Compound & Space group & Method & Remark & Maximum zone-center phonon frequency (no LO-TO splitting) [1/cm] \\
\hline
AuNb & P2₁/m & PET-OMAD-S (machine-learned potential) & without LO-TO splitting & 225 \\